DFT results

monoclinic ZrO2 (P21/c), interstitial C, net spin 0 μB at charge +2 and 1 μB at charge +1 / HSE06 (remark: one charge is never the lowest (negative U); the host also self-traps holes; such barriers missed their lab check, and real ones can be far lower) / classical barrier for hole capture at charge state +1 (configuration-coordinate diagram) 0.69 eV / Marcus barrier for hole capture in charge state +1 0.90 eV
c-silicon, Cl interstitial neighboring a Sn substitutional, μ_tot(q = +1) = 0 μB, μ_tot(q = 0) = 1 μB / DD-r²SCAN (remark: the pair isn't bound at some charges; from an extrapolated curve; such barriers missed their lab check, and real ones can be far lower) / classical barrier for electron capture at charge state +1 (configuration-coordinate diagram) 0.05 eV
bixbyite indium oxide, Au on the In site, 6-fold O-coordinated In site, mean distance 2.18 Å, total magnetic moment 0 μB for q = +2 and 1 μB for q = +1 / DD-r²SCAN (remark: one charge is never the lowest (negative U); the carrier changes its orbital on the way; the host also self-traps holes; such barriers missed their lab check, and real ones can be far lower) / classical barrier for hole capture at charge state +1 (configuration-coordinate diagram) 0.04 eV / Marcus barrier for hole capture in charge state +1 0.03 eV
ordered Hf0.5Zr0.5O2 (Pc), Sr on the Hf site, μ_tot(q = +2) = 2 μB, μ_tot(q = +1) = 1 μB / r2SCAN (remark: the same atoms are lower as another defect; the host also self-traps holes; from an extrapolated curve; such barriers missed their lab check, and real ones can be far lower) / classical barrier for hole capture at charge state +1 (configuration-coordinate diagram) 0.23 eV / Marcus barrier for hole capture in charge state +1 0.23 eV
wurtzite gallium nitride, Si on the Ga site neighboring Ca on the Ga site, μ_tot(q = +1) = 1 μB, μ_tot(q = 0) = 0 μB / DD-r²SCAN (remark: such barriers missed their lab check, and real ones can be far lower) / classical barrier for electron capture at charge state +1 (configuration-coordinate diagram) 2.31 eV
low quartz (silica), P on the Si site neighboring Mg on the Si site, μ_tot(q = +2) = 1 μB, μ_tot(q = +1) = 0 μB / HISS (remark: it has rearranged away from the named sites; such barriers missed their lab check, and real ones can be far lower) / classical barrier for hole capture at charge state +1 (configuration-coordinate diagram) 0.02 eV / Marcus barrier for hole capture in charge state +1 0.03 eV
monoclinic HfO2 (P21/c), Ti on Hf's site next to a vacancy of O, on the O site with 3 Hf neighbours at a mean 2.08 Å, net spin 1 μB at charge +1 and 2 μB at charge 0 / DD-r²SCAN (remark: a real capture probably passes through an excited state; such barriers missed their lab check, and real ones can be far lower) / classical barrier for electron capture at charge state +1 (configuration-coordinate diagram) 0.23 eV / activation barrier for capture of an electron at charge +1, Marcus model 0.18 eV
zirconium silicate (I4_1/amd), Si monovacancy, total magnetization (μB): 0 for q = -2, 1 for q = -3, metastable minimum for q = -2 / HSE06 (remark: one charge is never the lowest (negative U); a lower electronic state was found; the carrier changes its orbital on the way; one vibration describes it poorly; from an extrapolated curve; such barriers missed their lab check, and real ones can be far lower) / classical barrier for electron capture at charge state -2 (configuration-coordinate diagram) 0.06 eV
α-Al2O3 (R-3c), F on O's site next to a vacancy of O, net spin 0 μB at charge -1 and 1 μB at charge -2 / HISS (remark: the same atoms are lower as another defect; such barriers missed their lab check, and real ones can be far lower) / classical barrier for electron capture at charge state -1 (configuration-coordinate diagram) 0.10 eV / activation barrier for capture of an electron at charge -1, Marcus model 0.10 eV
wurtzite aluminum nitride, Al monovacancy neighboring Be on the Al site, μ_tot(q = -2) = 0 μB, μ_tot(q = -3) = 1 μB / DD-r²SCAN (remark: the spin is unsure; may be a broken-symmetry spin state; the pair isn't bound at some charges; the carrier's state changes on the way, so the curve is extrapolated; from an extrapolated curve; such barriers missed their lab check, and real ones can be far lower) / classical barrier for electron capture at charge state -2 (configuration-coordinate diagram) 1.74 eV
zinc-blende GaP (F-43m), Mo on Ga's site, net spin 1 μB at charge 0 and 0 μB at charge -1 / HISS (remark: such barriers missed their lab check, and real ones can be far lower) / classical barrier for electron capture at charge state 0 (configuration-coordinate diagram) 1.41 eV / activation barrier for capture of an electron at charge 0, Marcus model 1.42 eV
wurtzite BeO (P63mc), vacancy of O, net spin 1 μB at charge -3 and 0 μB at charge -4, in a metastable form at charge -3 / r2SCAN (remark: one charge is never the lowest (negative U); the same atoms are lower as another defect; an unsure charge correction; the carrier changes its orbital on the way; one vibration describes it poorly; such barriers missed their lab check, and real ones can be far lower) / classical barrier for electron capture at charge state -3 (configuration-coordinate diagram) 0.24 eV / activation barrier for capture of an electron at charge -3, Marcus model 0.18 eV
3C-silicon carbide (F-43m), Au on the Si site, μ_tot(q = 0) = 3 μB, μ_tot(q = -1) = 2 μB / HISS (remark: the spin is unsure; from an extrapolated curve; such barriers missed their lab check, and real ones can be far lower) / classical barrier for electron capture at charge state 0 (configuration-coordinate diagram) 0.26 eV
rutile TiO2 (P42/mnm), Co on Ti's site, net spin 4 μB at charge -1 and 3 μB at charge -2 / r2SCAN (remark: the spin is unsure; a lower electronic state was found; depends on the cell's size; the host also self-traps holes; from an extrapolated curve; such barriers missed their lab check, and real ones can be far lower) / classical barrier for hole capture at charge state -2 (configuration-coordinate diagram) 0.03 eV
zinc-blende GaAs (F-43m), Si on As's site next to a vacancy of As, net spin 1 μB at charge -1 and 0 μB at charge -2, in a metastable form at charge -1 / r2SCAN (remark: one charge is never the lowest (negative U); the pair isn't bound at some charges; one vibration describes it poorly; the carrier changes its orbital on the way; such barriers missed their lab check, and real ones can be far lower) / classical barrier for electron capture at charge state -1 (configuration-coordinate diagram) 0.22 eV / activation barrier for capture of an electron at charge -1, Marcus model 0.06 eV / Marcus barrier for hole capture in charge state -2 0.05 eV
cubic yttrium oxide (Ia-3), Sc on the Y site, 6-fold O-coordinated Y site, mean distance 2.28 Å, total magnetic moment 1 μB for q = +1 and 0 μB for q = 0 / HSE06 (remark: the host also self-traps holes; from an extrapolated curve; such barriers missed their lab check, and real ones can be far lower) / classical barrier for hole capture at charge state 0 (configuration-coordinate diagram) 0.15 eV / Marcus barrier for hole capture in charge state 0 0.17 eV
wurtzite ZnO (P63mc), C on O's site, net spin 3 μB at charge +1 and 2 μB at charge 0 / HISS (remark: one charge is never the lowest (negative U); the carrier changes its orbital on the way; from an extrapolated curve; such barriers missed their lab check, and real ones can be far lower) / classical barrier for electron capture at charge state +1 (configuration-coordinate diagram) 0.07 eV
beta-Ga2O3 (C2/m), S on O's site next to a vacancy of Ga, on the Ga site with 4 O neighbours at a mean 1.84 Å and the O site with 3 Ga neighbours at a mean 1.87 Å, net spin 0 μB at charge +1 and 1 μB at charge 0 / HSE06 (remark: one charge is never the lowest (negative U); the same atoms are lower as another defect; it has rearranged away from the named sites; the host also self-traps holes; such barriers missed their lab check, and real ones can be far lower) / classical barrier for hole capture at charge state 0 (configuration-coordinate diagram) 0.37 eV
B1 magnesium oxide, B on the Mg site, μ_tot(q = +1) = 0 μB, μ_tot(q = 0) = 1 μB / DD-r²SCAN (remark: from an extrapolated curve; such barriers missed their lab check, and real ones can be far lower) / classical barrier for electron capture at charge state +1 (configuration-coordinate diagram) 0.01 eV / activation barrier for capture of an electron at charge +1, Marcus model 0.01 eV
rhombohedral lanthanum aluminate, vanadium on the Al site, μ_tot(q = 0) = 2 μB, μ_tot(q = -1) = 3 μB / DD-r²SCAN (remark: such barriers missed their lab check, and real ones can be far lower) / classical barrier for electron capture at charge state 0 (configuration-coordinate diagram) 0.08 eV / activation barrier for capture of an electron at charge 0, Marcus model 0.07 eV